Simulation summary

Mn2NiPd [P4/mmm]; PBE; atomic volume: 13.2 Å³/atom
Ca1 Cr1 Cs1 F6 [F-43m]; r2SCAN (remark: the magnetic order is undecided); magnetic moment per atom: 0.00 μ_B/atom